[r²SCAN] GeSi4C5 (space group P3m1): mean electron effective mass = 0.36 m_e
[r²SCAN] CsKH2Br4 (space group I422): mean electron effective mass = 0.38 m_e
[HLE16] Cs2InCl5 (space group I4mm): mean electron effective mass = 1.21 m_e
[vdW-DF2] MgY2HfO6 (space group R3): mean electron effective mass = 0.54 m_e
[MS-B86bl] Al2Ga2S5Se (space group C2): mean electron effective mass = 0.45 m_e
[r²SCAN+rVV10] MgPb3Sn2Te6 (space group C2/m): mean electron effective mass = 0.20 m_e
[r²SCAN] Ca3GeF2 (space group Cmcm) (remark: doubtful): mean electron effective mass = 0.54 m_e
[HSE] Be2CdZnSe2S2 (space group C2): mean electron effective mass = 0.22 m_e
[LDA] Pb5STe4 (space group R-3m) (remark: doubtful): mean electron effective mass = 0.12 m_e
[r²SCAN+rVV10] BaMnSO (space group P21/m): mean electron effective mass = 0.74 m_e
[HSE] Sc2ZnTiO6 (space group R-3) (remark: doubtful): mean electron effective mass = 1.54 m_e
[GGA-PBEsol] AcLu3O4Se2 (space group Cm): mean electron effective mass = 0.44 m_e
[LDA] CdGa4P4Se (space group R3m): mean electron effective mass = 0.09 m_e
[r²SCAN+D3(BJ)-ATM] Cs2BaMg2S4 (space group C2/m): mean electron effective mass = 0.35 m_e
[LDA] Ba2Sr2O3 (space group Cmm2) (remark: doubtful: the gap is so narrow that the bands may be inverted): mean electron effective mass = 0.26 m_e
[r²SCAN] NaBiF4 (space group P4/mmm): mean electron effective mass = 0.51 m_e